Calculated properties

Within HSE06 on r2SCAN geometries, a Ga atom (neighbours O at 1.79, 1.88 and 1.92 Å; nearest metal In at 3.12 Å; 1.79 Å from the defect) with the most spin in its sphere at an O vacancy (charge +1; the missing O was bonded to 1 In and 2 Ga; nearest metals In at 1.4 Å, Ga at 1.8 Å, Ga at 3.2 Å, Ga at 3.3 Å and Ga at 3.4 Å) in amorphous oxide with a metal composition of In:Ga:Zn = 1:4:1 (remark: a learned potential made the glass; this form is never the stable one in HSE06) is found to have a s-like net spin within the atom's PAW radius of 0.058 electrons, a p-electron spin moment of the atom within its PAW sphere of 0.081 electrons and a d spin density integrated over the atom's PAW sphere of 0.014 electrons.

Within LAK on r2SCAN geometries, a Ga atom (neighbours O at 1.81, 1.84 and 1.91 Å; nearest metal Ga at 3.04 Å; 1.77 Å from the defect) with the most spin in its sphere at an O vacancy (charge +1; the missing O was bonded to 1 In and 2 Ga; nearest metals Ga at 1.8 Å, Ga at 2.0 Å, In at 2.3 Å, Ga at 3.4 Å and Zn at 3.6 Å) in amorphous oxide with a metal composition of In:Ga:Zn = 2:3:1 (remark: a learned potential made the glass; this form is never the stable one in HSE06) is found to have a s-like net spin within the atom's PAW radius of 0.101 electrons, a p-electron spin moment of the atom within its PAW sphere of 0.097 electrons and a d spin density integrated over the atom's PAW sphere of 0.005 electrons.

Within LAK on r2SCAN geometries, a Zn atom (neighbours O at 1.96, 1.99, 2.08 and 2.17 Å; H at 1.68 Å; nearest metal In at 2.96 Å; 1.68 Å from the defect) at interstitial H (charge 0; as H on metal; nearest metals Zn at 1.7 Å, Zn at 2.0 Å, Zn at 2.5 Å, In at 2.6 Å and Zn at 3.0 Å) in amorphous oxide with a metal composition of In:Ga:Zn = 5:1:6 (remark: a learned potential made the glass; the structure isn't a minimum in HSE06; this form is never the stable one in HSE06) is found to have a s-like net spin within the atom's PAW radius of -0.009 electrons, a p-electron spin moment of the atom within its PAW sphere of -0.004 electrons and a d spin density integrated over the atom's PAW sphere of 0.083 electrons.

Within HSE06 on r2SCAN geometries, an H atom (neighbours Ga at 1.75 Å (which has 4 O), Ga at 1.78 Å (4 O); nearest O at 2.38 and 2.69 Å) at an O vacancy holding one H (charge 0; as H on metal; the missing O was bonded to 3 Ga; nearest metals Ga at 1.9 Å, Ga at 2.0 Å, Ga at 3.0 Å, Ga at 3.0 Å and Ga at 3.0 Å) in amorphous Ga2O3 (remark: a learned potential made the glass; this form is never the stable one in HSE06) is found to have a s-like net spin within the atom's PAW radius of 0.003 electrons.

An In atom (neighbours O at 2.07, 2.10, 2.14 and 2.14 Å; nearest metal In at 3.15 Å; 4.55 Å from the defect) at an O vacancy (charge +1; the missing O was bonded to 2 Ga and 1 Zn; nearest metals Zn at 1.8 Å, Ga at 1.8 Å, Ga at 2.8 Å, Ga at 3.7 Å and In at 3.9 Å) in amorphous InGaZnO4 with a low mass density of 5.24 g cm⁻³ was studied in LAK on r2SCAN geometries (remark: a learned potential made the glass; this form is never the stable one in HSE06), where its s-like net spin within the atom's PAW radius equals 0.004 electrons, its p-electron spin moment of the atom within its PAW sphere equals 0.002 electrons and its d spin density integrated over the atom's PAW sphere equals 0.000 electrons.

An In atom (neighbours O at 2.11, 2.11, 2.18, 2.21 and 2.31 Å; nearest metal Zn at 3.07 Å; 1.97 Å from the defect) with the most spin in its sphere at an O vacancy (charge +1; the missing O was bonded to 3 In; nearest metals In at 2.0 Å, In at 2.1 Å, In at 2.3 Å, In at 3.3 Å and Ga at 3.6 Å) in amorphous oxide with a metal composition of In:Ga:Zn = 3:1:1 was studied in HSE06 on r2SCAN geometries (remark: a learned potential made the glass; it may ionize in a larger cell; this form is never the stable one in HSE06), where its s-like net spin within the atom's PAW radius equals 0.049 electrons, its p-electron spin moment of the atom within its PAW sphere equals 0.030 electrons and its d spin density integrated over the atom's PAW sphere equals 0.011 electrons.

An O atom (neighbours Zn at 1.99 Å (which has 4 O), Zn at 2.00 Å (4 O), In at 2.10 Å (4 O), In at 2.21 Å (4 O); 2.78 Å from the defect) at an O vacancy (charge +1; the missing O was bonded to 2 In and 1 Zn; nearest metals In at 2.0 Å, Zn at 2.1 Å, In at 2.2 Å, Ga at 3.5 Å and In at 3.5 Å) in amorphous oxide with a metal composition of In:Ga:Zn = 4:2:3 was studied in LAK on r2SCAN geometries (remark: a learned potential made the glass; it may ionize in a larger cell; this form is never the stable one in HSE06), where its s-like net spin within the atom's PAW radius equals 0.015 electrons and its p-electron spin moment of the atom within its PAW sphere equals 0.089 electrons.

Within LAK on r2SCAN geometries, an In atom (neighbours O at 2.13, 2.16, 2.18, 2.27, 2.28 and 2.31 Å; nearest metal Zn at 3.08 Å; 5.89 Å from the defect) at an O vacancy (charge +1; the missing O was bonded to 2 In and 1 Zn; nearest metals Zn at 2.0 Å, In at 2.0 Å, In at 2.0 Å, In at 3.6 Å and Zn at 3.6 Å) in amorphous In-Zn oxide (In:Zn = 2:1) (remark: a learned potential made the glass; the structure isn't a minimum in HSE06; it may ionize in a larger cell; this form is never the stable one in HSE06) is found to have a s-like net spin within the atom's PAW radius of 0.002 electrons, a p-electron spin moment of the atom within its PAW sphere of 0.001 electrons and a d spin density integrated over the atom's PAW sphere of 0.001 electrons.

A Ga atom (neighbours O at 1.84, 1.84, 1.84 and 1.90 Å; nearest metal Zn at 2.99 Å; 3.62 Å from the defect) at an O vacancy holding one H (charge 0; as H on metal; the missing O was bonded to 3 Ga; nearest metals Ga at 1.7 Å, Ga at 1.9 Å, Ga at 2.1 Å, Zn at 2.6 Å and Zn at 3.4 Å) in amorphous Ga-Zn oxide (Ga:Zn = 1:2) was studied in LAK on r2SCAN geometries (remark: a learned potential made the glass; it may ionize in a larger cell; this form is never the stable one in HSE06), where its s-like net spin within the atom's PAW radius equals 0.004 electrons, its p-electron spin moment of the atom within its PAW sphere equals 0.003 electrons and its d spin density integrated over the atom's PAW sphere equals 0.001 electrons.

Within HSE06 on r2SCAN geometries, an O atom (neighbours Ga at 1.92 Å (which has 3 O), Zn at 2.01 Å (5 O), Zn at 2.07 Å (4 O), In at 2.26 Å (6 O); 3.02 Å from the defect) at an O vacancy holding one H (charge 0; as H on metal; the missing O was bonded to 1 In, 1 Ga and 1 Zn; nearest metals Zn at 1.8 Å, Ga at 1.8 Å, In at 2.5 Å, Ga at 3.1 Å and Zn at 3.2 Å) in amorphous In-Ga-Zn oxide (In:Ga:Zn = 1:3:2) (remark: a learned potential made the glass; this form is never the stable one in HSE06) is found to have a s-like net spin within the atom's PAW radius of 0.007 electrons and a p-electron spin moment of the atom within its PAW sphere of 0.050 electrons.

An In atom (neighbours O at 2.03, 2.07, 2.10, 2.22 and 2.35 Å; H at 2.42 Å; nearest metal Zn at 3.18 Å; 2.42 Å from the defect) at interstitial H (charge 0; as H on metal; nearest metals Zn at 1.6 Å, Zn at 1.9 Å, In at 2.4 Å, Zn at 3.1 Å and Zn at 3.2 Å) in amorphous ternary oxide containing indium and zinc in a mole ratio of 1 to 1 was studied in HSE06 on r2SCAN geometries (remark: a learned potential made the glass; the structure isn't a minimum in HSE06; this form is never the stable one in HSE06), where its s-like net spin within the atom's PAW radius equals -0.004 electrons, its p-electron spin moment of the atom within its PAW sphere equals -0.004 electrons and its d spin density integrated over the atom's PAW sphere equals 0.002 electrons.

Within LAK on r2SCAN geometries, an H atom (neighbours Zn at 1.86 Å (which has 3 O), In at 2.09 Å (5 O); nearest O at 2.67 and 2.71 Å; H at 0.930 Å) at an O vacancy holding two H (charge +1; as H2; the missing O was bonded to 2 In, 1 Ga and 1 Zn; nearest metals Zn at 2.3 Å, In at 2.3 Å, In at 2.5 Å, Ga at 2.5 Å and In at 3.3 Å) in amorphous oxide with a metal composition of In:Ga:Zn = 1:2:1 (remark: a learned potential made the glass; this form is never the stable one in HSE06) is found to have a s-like net spin within the atom's PAW radius of 0.057 electrons.

An In atom (neighbours O at 2.04, 2.06, 2.10, 2.18 and 2.30 Å; nearest metal Ga at 3.25 Å; 5.19 Å from the defect) at an O vacancy (charge +1; the missing O was bonded to 1 In and 2 Ga; nearest metals Ga at 1.5 Å, Ga at 2.0 Å, In at 2.5 Å, Ga at 3.3 Å and Ga at 3.6 Å) in amorphous In-Ga oxide (In:Ga = 1:5) was studied in LAK on r2SCAN geometries (remark: a learned potential made the glass; this form is never the stable one in HSE06), where its s-like net spin within the atom's PAW radius equals 0.005 electrons, its p-electron spin moment of the atom within its PAW sphere equals 0.003 electrons and its d spin density integrated over the atom's PAW sphere equals 0.000 electrons.

An O atom (neighbours Zn at 1.89 Å (which has 3 O), Ga at 1.92 Å (4 O), Zn at 2.07 Å (4 O); 2.4 Å from the defect) at an O vacancy (charge +1; the missing O was bonded to 1 Ga and 2 Zn; nearest metals Zn at 1.7 Å, Ga at 1.9 Å, Zn at 2.1 Å, Ga at 3.1 Å and Ga at 3.4 Å) in amorphous ternary oxide containing gallium and zinc in a mole ratio of 1 to 1 was studied in LAK on r2SCAN geometries (remark: a learned potential made the glass; this form is never the stable one in HSE06), where its s-like net spin within the atom's PAW radius equals 0.005 electrons and its p-electron spin moment of the atom within its PAW sphere equals 0.042 electrons.

Within DFT-r2SCAN, a Ga atom (neighbours O at 1.81, 1.84 and 1.86 Å; nearest metal Zn at 2.86 Å; 3.67 Å from the defect) with the most spin in its sphere at an O vacancy holding one H (charge 0; as H on metal; the missing O was bonded to 1 In and 3 Zn; nearest metals Zn at 1.9 Å, Zn at 2.2 Å, In at 2.2 Å, Zn at 2.4 Å and Zn at 3.2 Å) in amorphous oxide with a metal composition of In:Ga:Zn = 2:1:3 (remark: a learned potential made the glass; it may ionize in a larger cell; this form is never the stable one in HSE06) is found to have a s-like net spin within the atom's PAW radius of 0.079 electrons, a p-electron spin moment of the atom within its PAW sphere of 0.088 electrons and a d spin density integrated over the atom's PAW sphere of 0.015 electrons.

An In atom (neighbours O at 2.09, 2.13, 2.15, 2.20 and 2.22 Å; nearest metal Zn at 2.95 Å; 4.9 Å from the defect) at an O vacancy (charge +1; the missing O was bonded to 2 In and 2 Zn; nearest metals In at 2.0 Å, Zn at 2.1 Å, In at 2.2 Å, Zn at 2.9 Å and Zn at 3.5 Å) in amorphous ternary oxide containing indium and zinc in a mole ratio of 1 to 2 was studied in DFT-r2SCAN (remark: a learned potential made the glass; it may ionize in a larger cell; this form is never the stable one in HSE06), where its s-like net spin within the atom's PAW radius equals 0.004 electrons, its p-electron spin moment of the atom within its PAW sphere equals 0.001 electrons and its d spin density integrated over the atom's PAW sphere equals 0.000 electrons.